| Compound | System | Functional | Result |
|---|---|---|---|
| polar orthorhombic (Pca21) Hf0.5Zr0.5O2 with Ga on 12.5% of the cation sites and compensating vacancies on 3.12% of the O sites | (001) thin film under 0% biaxial strain, one quasirandom Hf14Zr14Ga4O62 supercell | r²SCAN+rVV10 | effective coordination number of gallium 5.1; average bond length of Ga 1.960 angstrom; effective coordination number of hafnium 6.4; average bond length of Hf 2.116 angstrom; effective coordination number of zirconium 6.4; average bond length of Zr 2.130 angstrom |
| layered hexagonal GaN co-doped with 4.17 cat% Li and 8.33 cat% Zr, held flat | zero pressure, one Ga42Zr4Li2N48 SQS | r²SCAN+rVV10 | effective coordination number of gallium 3.6; average bond length of Ga 1.951 angstrom; effective coordination number of zirconium 4.4; average bond length of Zr 2.096 angstrom; effective coordination number of lithium 3.5; average bond length of Li 2.026 angstrom |
| GaN, layered hexagonal, buckling suppressed by constraint, Gd dopant on 16.7% of cation sites | pinned to the wurtzite polymorph's (0001) surface mesh, biaxial in-plane strain of -2%, cation disorder from a single Ga40Gd8N48 SQS | r²SCAN+rVV10 | effective coordination number of gallium 3.2; average bond length of Ga 1.859 angstrom; effective coordination number of gadolinium 4.2; average bond length of Gd 2.243 angstrom; effective coordination number of nitrogen 2.9; average bond length of N 1.875 angstrom |
| layered hexagonal (held flat) GaN with Zn on 8.33% of the cation sites and Zr on 8.33% of the cation sites | stress-free, one quasi-random Ga40Zn4Zr4N48 cell | r²SCAN+rVV10 | effective coordination number of gallium 3.6; average bond length of Ga 1.947 angstrom; effective coordination number of zinc 3.4; average bond length of Zn 2.015 angstrom; effective coordination number of zirconium 4.3; average bond length of Zr 2.085 angstrom |
| wurtzite-structure GaN with 4.17% of its cation sites occupied by Gd | zero pressure, one Ga46Gd2N48 SQS | r²SCAN+rVV10 | effective coordination number of gallium 4.0; average bond length of Ga 1.949 angstrom; effective coordination number of gadolinium 4.0; average bond length of Gd 2.218 angstrom; effective coordination number of nitrogen 3.9; average bond length of N 1.952 angstrom |
| GaN in the NaCl (B1) structure containing 25% dysprosium on the metal sites | zero pressure, one Ga36Dy12N48 SQS | r²SCAN+rVV10 | effective coordination number of gallium 4.5; average bond length of Ga 2.054 angstrom; effective coordination number of dysprosium 5.6; average bond length of Dy 2.356 angstrom; effective coordination number of nitrogen 4.3; average bond length of N 2.097 angstrom |
| GaN, layered hexagonal, buckling suppressed by constraint, Gd dopant on 8.33% of cation sites | pinned to the wurtzite polymorph's (0001) surface mesh, biaxial in-plane strain of -1%, cation disorder from a single Ga44Gd4N48 SQS | r²SCAN+rVV10 | effective coordination number of gallium 3.1; average bond length of Ga 1.847 angstrom; effective coordination number of gadolinium 4.2; average bond length of Gd 2.213 angstrom; effective coordination number of nitrogen 2.9; average bond length of N 1.849 angstrom |
| layered hexagonal (held flat) GaN with compensating vacancies on 4.17% of the cation sites and compensating vacancies on 4.17% of the N sites | fully relaxed Ga46N46 supercell | r²SCAN+rVV10 | effective coordination number of gallium 3.6; average bond length of Ga 1.940 angstrom; effective coordination number of nitrogen 3.6; average bond length of N 1.940 angstrom |
| wurtzite-structure GaN with 33.3% of its cation sites occupied by La | (0001) thin film under -2% biaxial strain, one quasirandom Ga32La16N48 supercell | r²SCAN+rVV10 | effective coordination number of gallium 3.9; average bond length of Ga 1.968 angstrom; effective coordination number of lanthanum 4.1; average bond length of La 2.371 angstrom; effective coordination number of nitrogen 3.1; average bond length of N 2.005 angstrom |
| wurtzite-structure GaN with 4.17% of its cation sites occupied by Er | zero pressure, one Ga46Er2N48 SQS | r²SCAN+rVV10 | effective coordination number of gallium 4.0; average bond length of Ga 1.948 angstrom; effective coordination number of erbium 4.0; average bond length of Er 2.174 angstrom; effective coordination number of nitrogen 3.9; average bond length of N 1.952 angstrom |
| nonpolar layered hexagonal GaN with its layers held flat and zinc substituting for 2.08% of the cations and oxygen for 2.08% of the anions | zero pressure, one Ga47ZnN47O SQS | r²SCAN+rVV10 | effective coordination number of gallium 3.5; average bond length of Ga 1.934 angstrom; effective coordination number of zinc 3.4; average bond length of Zn 1.990 angstrom; effective coordination number of nitrogen 3.5; average bond length of N 1.934 angstrom |
| Ga0.75Sc0.25N, layered hexagonal, buckling suppressed by constraint, Lu dopant on 12.5% of cation sites | zero pressure, one Ga30Sc12Lu6N48 SQS | r²SCAN+rVV10 | effective coordination number of gallium 3.9; average bond length of Ga 1.997 angstrom; effective coordination number of lutetium 4.8; average bond length of Lu 2.202 angstrom; effective coordination number of scandium 4.7; average bond length of Sc 2.133 angstrom |
| GaN in the NaCl (B1) structure containing 50% erbium on the metal sites | zero pressure, one Ga24Er24N48 SQS | r²SCAN+rVV10 | effective coordination number of gallium 4.1; average bond length of Ga 2.061 angstrom; effective coordination number of erbium 5.7; average bond length of Er 2.355 angstrom; effective coordination number of nitrogen 4.5; average bond length of N 2.183 angstrom |
| GaN, layered hexagonal, buckling suppressed by constraint, La dopant on 25% of cation sites | zero pressure, one Ga36La12N48 SQS | r²SCAN+rVV10 | effective coordination number of gallium 3.4; average bond length of Ga 1.954 angstrom; effective coordination number of lanthanum 4.3; average bond length of La 2.389 angstrom; effective coordination number of nitrogen 2.9; average bond length of N 1.973 angstrom |
| tetragonal (P42/nmc) Hf0.5Zr0.5O2 with Ga on 3.12% of the cation sites and Ta on 3.12% of the cation sites | stress-free, one quasi-random Hf15Zr15GaTaO64 cell | r²SCAN+rVV10 | effective coordination number of gallium 4.0; average bond length of Ga 1.891 angstrom; effective coordination number of hafnium 6.5; average bond length of Hf 2.130 angstrom; effective coordination number of zirconium 6.5; average bond length of Zr 2.144 angstrom |
| layered hexagonal (held flat) GaN with Y on 16.7% of the cation sites | clamped to the wurtzite phase's (0001) plane at -3% biaxial strain, one quasi-random Ga40Y8N48 cell | r²SCAN+rVV10 | effective coordination number of gallium 3.3; average bond length of Ga 1.864 angstrom; effective coordination number of yttrium 4.0; average bond length of Y 2.223 angstrom; effective coordination number of nitrogen 2.9; average bond length of N 1.880 angstrom |
| Mg+Nb co-substituted GaN in the zinc blende structure (cation site fractions: Mg 25%, Nb 12.5%) | zero pressure, one Ga30Mg12Nb6N48 SQS | r²SCAN+rVV10 | effective coordination number of gallium 3.8; average bond length of Ga 1.949 angstrom; effective coordination number of niobium 3.9; average bond length of Nb 1.944 angstrom; effective coordination number of magnesium 3.9; average bond length of Mg 2.060 angstrom |
| gallium-doped zinc blende Al0.75Sc0.25N, 50 at.% on the cation sublattice | zero pressure, one Ga24Sc12Al12N48 SQS | r²SCAN+rVV10 | effective coordination number of gallium 4.0; average bond length of Ga 1.959 angstrom; effective coordination number of scandium 4.0; average bond length of Sc 2.067 angstrom; effective coordination number of aluminum 4.0; average bond length of Al 1.906 angstrom |
| monoclinic P21/c ZrO2 co-doped with Ga (6.25%) and Nb (6.25%) on the cation sublattice | zero pressure, one Zr28Ga2Nb2O64 SQS | r²SCAN+rVV10 | effective coordination number of gallium 5.4; average bond length of Ga 2.003 angstrom; effective coordination number of zirconium 6.6; average bond length of Zr 2.135 angstrom; effective coordination number of niobium 6.5; average bond length of Nb 2.038 angstrom |
| wurtzite GaN co-doped with Mg (8.33% of cation sites) and Zr (8.33% of cation sites) | zero pressure, one Ga40Mg4Zr4N48 SQS | r²SCAN+rVV10 | effective coordination number of gallium 4.0; average bond length of Ga 1.950 angstrom; effective coordination number of magnesium 4.0; average bond length of Mg 2.059 angstrom; effective coordination number of zirconium 4.0; average bond length of Zr 2.060 angstrom |
| GaN, layered hexagonal, buckling suppressed by constraint, Sc dopant on 50% of cation sites | pinned to the wurtzite polymorph's (0001) surface mesh, biaxial in-plane strain of +2%, cation disorder from a single Ga24Sc24N48 SQS | r²SCAN+rVV10 | effective coordination number of gallium 3.7; average bond length of Ga 1.965 angstrom; effective coordination number of scandium 4.6; average bond length of Sc 2.110 angstrom; effective coordination number of nitrogen 4.0; average bond length of N 2.034 angstrom |
| GaN, layered hexagonal, buckling suppressed by constraint, Sc dopant on 8.33% of cation sites | pinned to the wurtzite polymorph's (0001) surface mesh, biaxial in-plane strain of -2%, cation disorder from a single Ga44Sc4N48 SQS | r²SCAN+rVV10 | effective coordination number of gallium 3.1; average bond length of Ga 1.826 angstrom; effective coordination number of scandium 4.2; average bond length of Sc 2.050 angstrom; effective coordination number of nitrogen 3.1; average bond length of N 1.836 angstrom |
| Ca+Hf co-substituted GaN in the zinc blende structure (cation site fractions: Ca 12.5%, Hf 12.5%) | zero pressure, one Ga36Ca6Hf6N48 SQS | r²SCAN+rVV10 | effective coordination number of gallium 3.9; average bond length of Ga 1.962 angstrom; effective coordination number of hafnium 4.0; average bond length of Hf 2.039 angstrom; effective coordination number of calcium 4.0; average bond length of Ca 2.264 angstrom |
| Ca/Zr co-doped rocksalt GaN with 16.7% Ca and 16.7% Zr on the cation sites | zero pressure, one Ga32Ca8Zr8N48 SQS | r²SCAN+rVV10 | effective coordination number of gallium 4.2; average bond length of Ga 2.033 angstrom; effective coordination number of zirconium 5.4; average bond length of Zr 2.194 angstrom; effective coordination number of calcium 5.6; average bond length of Ca 2.404 angstrom |